At the r2SCAN+rVV10 level, a single W adatom at a B step (with a triangular microfacet) of Al(111) (remark: the adatom is metastable, as it's lower once it enters or rearranges the surface; the adatom is partly embedded, or the surface buckles under it) shows a shortest distance to an Al atom at the bottom of the step of 2.48 Å and an absolute value of the Hirshfeld magnetic moment at the step's foot of 0.00 μ_B.